{"formula": "MnP-type NiSi", "sg": "Pnma", "case": "+1.8% shear strain between [001] and [100]", "xc": "LAK", "average DOS within approximately ±0.2 eV of the Fermi level [states/eV per atom]": 0.264}
{"formula": "TiMoPtSi3", "sg": "Amm2", "xc": "DFT (PBEsol)", "average DOS within approximately ±0.2 eV of the Fermi level [states/eV per atom]": 0.577}